PH3 adsorbed on hydroxylated monoclinic ZrO2(-111), with 2.3 terminal OH, 2.3 bridging OH and 2.3 H2O per nm² (adsorbed without dissociation, 0.75/nm²) was studied in RPBE-D3//r2SCAN+rVV10 (remark: not checked against measurements), where its adsorption energy (negative if bound) equals -0.54 eV.
An O vacancy (charge 0; 3.5 Å into the monoclinic HfO2 from the interface; nearest its centre are Hf at 2.0 Å, Hf at 2.0 Å and Hf at 2.1 Å) in a stack of monoclinic HfO2(001) slab supported on non-crystalline SiO2 was studied in PBEsol on HSE06 geometries (remark: atoms' shifts narrowly missed their lab check; one small model of the interface), where its initial-state O 1s binding-energy shift caused by the defect (one atom 2.7 Å from the defect's centre, the highest in value of 3 sorts there) equals 0.13 eV, its initial-state O 1s binding-energy shift caused by the defect (one atom 2.8 Å from the defect's centre) equals 0.09 eV, its initial-state O 1s binding-energy shift caused by the defect (mean over 2 atoms 2.9 Å from the defect's centre) equals 0.04 eV, its initial-state O 1s binding-energy shift caused by the defect (one atom 3.0 Å from the defect's centre) equals -0.02 eV, its initial-state O 1s binding-energy shift caused by the defect (one atom 3.3 Å from the defect's centre) equals 0.00 eV and its initial-state Hf 4f binding-energy shift caused by the defect (one atom 3.5 Å from the defect's centre) equals 0.02 eV.
Within RPBE on rescaled r2SCAN geometries, a free-standing 1.26 nm thick (001) film of iridium monosilicide (Pnma) (slab of 16 atomic layers cleaved to leave Si 0.89 Å above the underlying Ir plane on each face) is found to have a density of states at the Fermi level of 0.467 states/(eV atom).
Within r2SCAN with half a core hole, an O atom (neighbours Ga at 1.85 Å (which has 4 O), In at 2.09 Å (5 O), In at 2.14 Å (4 O); 2.57 Å from the defect) at an O vacancy (charge +2; the missing O was bonded to 3 In; nearest metals In at 2.2 Å, In at 2.4 Å, In at 2.7 Å, Ga at 2.8 Å and Zn at 3.3 Å) in amorphous phase of In-Ga-Zn-O with 2:3:1 cation stoichiometry (remark: such values missed their lab check; a learned potential made the glass) is found to have a shift of the onset of the O K-edge absorption (relative to the same atom without the defect) of -0.16 eV and a shift of the centroid of the O K-edge absorption (relative to the same atom without the defect) of -0.27 eV.
BaTiO3 (perovskite, 8 f.u.) with Zn-for-Ti substitution (×1) and O vacancy (×1) (T = 0 K, single domain, strain fixed at the zero-stress geometry, most favorable configuration found, SG Cm, pseudocubic a ≤ b ≤ c) was studied in r2SCAN+rVV10 with PBEsol's Born charges and ε∞ (remark: this method missed its lab check; the cell is polar, so this may be a frozen ferroelectric's response), where its mean static permittivity equals 67.0, its static permittivity along a equals 84.4, its static permittivity along b equals 84.4 and its static permittivity along c equals 32.3.
Within r2SCAN ΔSCF on r2SCAN+rVV10 geometries, an O atom (in CH3O2; bonded to C, and to Si of the surface) of reacted HCOOH (turned into CH3O2 (with H from the slab, on Si)) on H-terminated Si(110) (one H per top-layer Si atom) (at a coverage of 0.80/nm²) (remark: other products may be lower) is found to have a core-level O 1s binding energy (from the vacuum level of the adsorbate-free surface, calibrated to one measured line) of 536.42 eV.
An O atom (bonded to 3 Ga; 3.16 Å from the defect) at an O vacancy with one H 3.6 Å away (charge -1; as H on metal; the missing O was bonded to 3 In and 1 Ga; the metals nearest to the vacant site are Zn at 1.5 Å, Ga at 1.6 Å, In at 2.5 Å, Zn at 2.8 Å and Zn at 3.5 Å) in amorphous phase of In-Ga-Zn-O with 3:1:2 cation stoichiometry was studied in r²SCAN (remark: such values missed their lab check; a learned potential made the glass; it may ionize in a larger cell; metals trap two of the electrons, and in HSE06 such forms are almost never as stable as charge +1), where its quadrupole coupling C_Q of ¹⁷O equals 5.24 MHz and its field-gradient asymmetry η equals 0.42.
Within r2SCAN+rVV10, 2-atom W cluster on clean Ge(100), p(2×2) asymmetric-dimer reconstruction (lowest-energy isomer located, incl. any surface reaction) (remark: this method missed its lab check; may include a change of the surface itself; an atom lies within the surface; the lowest form lies wholly beneath the top layer; it reacts with the surface, and a lower structure may well be missing) is found to have a binding energy per atom against isolated adatoms (positive if bound) of -0.04 eV, an energy per atom relative to the bulk metal of 2.00 eV and a binding energy per atom against free atoms (positive if bound) of 6.35 eV.
the gas-phase ion-pair formation e⁻ + TiCl3(Me-amd) → TiCl2(Me-amd)⁺ + Cl⁻ + e⁻ (Me-amd: N,N'-dimethylacetamidinato) was studied in r2SCAN-D4//ωB97X-D3(BJ) (remark: not checked against measurements), where its thermochemical threshold energy at 0 K equals 6.62 eV.
Within HSE, Mo_Ga in beta-gallium oxide (Ga site with 6 O ligands, mean bond length 2.00 Å, net spin moment 1 μB when the charge is +2 and 2 μB when it is +1) (remark: such energies were too low in their lab check) is found to have a vertical emission energy if radiative (electron capture at charge +2) of 1.13 eV and a vertical photoionization energy (electron release from charge +1) of 3.13 eV.
Within one-shot HSE06 on r2SCAN+rVV10 orbitals and geometries, a freestanding (010)-oriented Hf0.5Zr0.5O2 thin film 6 cation layers thick, cut from the ferroelectric orthorhombic Pca2_1 phase (spontaneous polarization along c, Hf and Zr on alternating atomic planes, substitutional NH on O sites at 1 per 27 Å² of each surface) (remark: not checked against measurements; the bare film is only metastable) is found to have an energy change from the bare film (per O replaced by NH, taking up NH3 and giving off H2O, negative if favorable) of 1.099 eV.
Within r2SCAN+rVV10, the reaction O-H* + O-SiH2Me* → (O)2SiHMe* + H2 (later ligand exchange; following O-H* + SiH3Me → O-SiH2Me* + H2; the grafted Si is bonded to one O of the surface) on non-crystalline SiO2 with 4.1 surface OH per nm² (1.45 nm² simulation cell) (remark: not checked against measurements; one patch of a glass that a learned potential made) is found to have a reaction energy (to the separated products) of -0.73 eV, a reaction energy (to the adsorbed products, before desorption) of -0.78 eV and a desorption energy of the gaseous product of 0.06 eV.
the aqueous oxidation of the Ge-Ge bond of GeH(GeH3)(OH)-GeH3 (a cluster model of germanium) by H2O2 with HCl (3 further explicit waters, etchant at 1 mol/L, its parts already together, multistep oxidation) was studied in B3LYP-D4/C-PCM (remark: this method missed its lab check; ωB97M-V's barriers for Ge and SiGe are far above those from measured etch rates), where its Gibbs energy rise at 25 °C (between the two points that set ωB97M-V's barrier) equals 100.2 kJ/mol.
the reaction H2* → 2 H* on Al-terminated Al3Ta(110) precovered with 8.6 CH3 per nm² (1.4 nm² cell) was studied in RPBE//rev-vdW-DF2 (remark: the layer has a lower arrangement that the search missed; the saddle is mainly another motion than the bond's breaking; it binds differently on the clean surface), where its energy of the transition state less that on the clean surface, both relative to the gas equals -0.21 eV.
the reaction Ru(EtCp)(dmpd)* → Ru(CH3C(CH2)CHC(CH2)CH2)(EtCp)* + H* on Ru(10-15) precovered with 1.2 (EtCp) per nm² (1.69 nm² cell, dmpd: 2,4-dimethylpentadienyl) was studied in rev-vdW-DF2 (remark: this method missed its lab check on clean surfaces' barriers), where its activation barrier from the adsorbed reactant equals 0.68 eV and its energy of the transition state relative to the gas-phase reactant equals -3.09 eV.
Au_C in diamond (carbon) (charge +2, spin 1/2, about C3v symmetry, nucleus: C with 4 C at 1.52 to 1.55 Å, 2.25 Å from the atom with the most spin, mean of 3 alike) was studied in HSE, where its isotropic ¹³C hyperfine coupling a equals 32.4 MHz, its axial ¹³C hyperfine coupling b (A∥ = a + 2b) equals 4.90 MHz, its net spin on the atom (in its Voronoi cell) equals 0.037 electrons, its net s spin on the atom (in its PAW sphere) equals 0.005 electrons and its net p spin on the atom (in its PAW sphere) equals 0.023 electrons.
Within DD-PBE0 on HSE06 geometries, the (Al_Hf–H_i) defect complex in o-hafnium oxide (Pca21) (charge -1, spin 1/2, about C1 symmetry, nucleus: Hf with 7 O at 2.03 to 2.27 Å, 5.91 Å from the atom with the most spin) (remark: hardly checked against measurements for such a metal; this charge is never the stable one; the electron may be partly the host's own; the orbital term is left out, and may be large; the isotropic part lacks core polarization) is found to have an isotropic ¹⁷⁷Hf hyperfine coupling a of 13.5 MHz and an axial ¹⁷⁷Hf hyperfine coupling b (A∥ = a + 2b) of 0.39 MHz.
The (Mn_Ga–Be_i) defect complex in gallium nitride (charge +1, spin 5/2, about Cs symmetry, nucleus: Ga with 4 N at 1.91 to 2.00 Å and 1 Be at 2.61 Å, 3.49 Å from the atom with the most spin, mean of 2 alike) was studied in HSE (remark: the isotropic part lacks core polarization), where its principal ⁶⁹Ga hyperfine value (smallest in size) equals 5.27 MHz, its principal ⁶⁹Ga hyperfine value (middle in size) equals 5.70 MHz and its principal ⁶⁹Ga hyperfine value (largest in size) equals 7.31 MHz.
Within RPBE on rescaled r2SCAN geometries, a free-standing 1.9 nm thick (0001) film of vanadium disilicide (P6222) (number of atomic layers: 9, T: 300 K, transport axis: [11-20]) (remark: not checked against measurements) is found to have a ballistic conductance per width (Fermi level shifted by -0.2 eV) of 8.01 G₀/nm, a ballistic conductance per width (Fermi level shifted by -0.1 eV) of 7.08 G₀/nm, a ballistic conductance per width (Fermi level shifted by +0.1 eV) of 7.75 G₀/nm and a ballistic conductance per width (Fermi level shifted by +0.2 eV) of 7.51 G₀/nm.
gaseous SO2Cl2 (name: sulfuryl chloride) was studied in binary-encounter-Bethe (BEB) theory on G0W0 levels//ωB97X-D3(BJ) (remark: not checked against measurements), where its electron-impact ionization rate coefficient (Maxwellian electrons, kT = 2 eV) equals 9.6e-17 m³/s, its electron-impact ionization rate coefficient (Maxwellian electrons, kT = 3 eV) equals 1.2e-15 m³/s, its electron-impact ionization rate coefficient (Maxwellian electrons, kT = 5 eV) equals 1e-14 m³/s and its electron-impact ionization rate coefficient (Maxwellian electrons, kT = 10 eV) equals 6.5e-14 m³/s.
Within binary-encounter-Bethe (BEB) theory on G0W0 levels//ωB97X-D3(BJ), gaseous LuBr2 (name: lutetium dibromide) (remark: not checked against measurements) is found to have a total electron-impact ionization cross section at 50 eV of 13.1 Å², a total electron-impact ionization cross section at 70 eV of 13.3 Å², a total electron-impact ionization cross section at 100 eV of 12.6 Å², a total electron-impact ionization cross section at 200 eV of 9.86 Å², a total electron-impact ionization cross section at 500 eV of 6.04 Å² and a total electron-impact ionization cross section at 1000 eV of 3.88 Å².
the reaction SiHN(CH3)2* → N(CH3)2* + SiH* on Mo/Si-terminated tetragonal MoSi2(110) was studied in r2SCAN+rVV10//rev-vdW-DF2 (remark: the same calculation in rev-vdW-DF2 missed its lab check), where its activation barrier from the adsorbed reactant equals 0.74 eV.
An ordered monolayer of the carboxylic acid C11H5F17O2 (R-COOH → RCOO* + ½ H2, R = 1H,1H,2H,2H-perfluorodecyl) on clean gold (111) surface (3.43 molecules/nm², 1 per cell) was studied in rev-vdW-DF2 (remark: this kind of calculation missed its lab check; without the herringbone reconstruction), where its monolayer thickness (from the uncoated surface's top atom to the molecules', not counting H) equals 14.5 Å.
Within B3LYP-D4/C-PCM, the first saddle point on the aqueous pathway for Si-Si bond cleavage in SiF3-SiH2OH (Si cluster model) by H₂O (3 further explicit waters, in pure water, associative path; at this point: Si-O forms and H transfer) is found to have a Si-Si distance (bond to the leaving group) of 2.355 Å, a magnitude of the imaginary frequency of 152 cm-1, a Si-O distance (forming bond) of 1.861 Å and an angle between the forming bond and the bond to the leaving group of 91 degrees.
Within rev-vdW-DF2, the cross-layer V_S–Te_S complex in freestanding single-layer 2H-MoS2 (remark: not checked against measurements) is found to have a formation energy when neutral (from solid Te and α-S) of 4.11 eV.
Within r²SCAN, bulk GaSb (F-43m) in which 3.12% of the gallium sites are occupied by calcium (impurity density 5.5×10²⁰ cm⁻³) (dopants: neutral and periodic, lattice: undoped r2SCAN+rVV10, site symmetry: 3m) (remark: another form is close in energy, and other methods may prefer it) is found to have a mean linear lattice strain if the cell were freed of 0.132 % and a linear lattice strain per dopant density of 2.40 Å³.
A Ga atom (bonded to 4 O; 2.92 Å from the defect) at an O vacancy holding two H (charge +2; as one H on metal and a hydroxyl; the missing O was bonded to 1 In, 1 Ga and 1 Zn; nearest metals Ga at 2.0 Å, In at 2.2 Å, Zn at 2.2 Å, Ga at 3.2 Å and Ga at 3.8 Å) in amorphous phase of In-Ga-Zn-O with 1:4:1 cation stoichiometry was studied in HSE06 on r2SCAN geometries (remark: such values missed their lab check; a learned potential made the glass), where its quadrupole coupling C_Q of ⁷¹Ga equals -13.1 MHz.
Within RPBE on r2SCAN geometries, dissolved Pd in MoC (P-6m2) (rich limits set by the pure elements or spontaneous vacancies, ignoring other compounds) (remark: not checked against measurements) is found to have an equilibrium activation energy of diffusion as an interstitial, from its most stable site (Mo-rich) of 7.72 eV and an equilibrium activation energy of diffusion as an interstitial, from its most stable site (C-rich) of 8.09 eV.
Within HSE, the (C_N–C_N) defect complex in aluminum nitride (most stable geometry for each charge state) (remark: not checked against measurements) is found to have a change in formation energy at a hydrostatic volume change of -1.5% (charge 0) of 104 meV, a change in formation energy at a hydrostatic volume change of +1.5% (charge 0) of -110 meV, a change in formation energy at -2% biaxial strain in the (001) plane (charge 0) of 486 meV, a change in formation energy at +2% biaxial strain in the (001) plane (charge 0) of -472 meV, a change in formation energy at -1% strain under uniaxial stress along [100] in the most favourable orientation (charge 0) of 76 meV and a change in formation energy at +1% strain under uniaxial stress along [100] in the most favourable orientation (charge 0) of -102 meV.
Within RPBE on r2SCAN geometries, Sn diffusion by exchange with a vacancy in dimolybdenum carbide (Pbcn) (on the Mo site, paired with a V_Mo, axes a < c < b) (remark: not checked against measurements; the host rearranges differently round the pair and the lone vacancy) is found to have a solute-vacancy binding energy (positive if they attract) of 1.48 eV.
Ir_i in niobium nitride (P-6m2) was studied in r²SCAN (remark: not checked against measurements), where its solution energy (against bulk Ir) equals 11.23 eV.
Within TASK, a C dangling bond (backed by three Si) with added SH near the interface of Al2O3 on 4H-SiC(0001) (interface 2 (Al2O3 on the carbon face, (000-1), of 4H-SiC), 1.1 Å into the 4H-SiC) (remark: one site in one model; a lower structure may be missing; the passivant also bonds to other atoms; the passivant doesn't stay bonded at the defect; the defect moves or rebonds away from this site; a nearby site is lower; a lower state of another sort isn't counted; its depth differs with its charge; the same calculation in HSE06 missed its lab check) is found to have a transition level above valence band of 4H-SiC (0/-1) of 2.55 eV.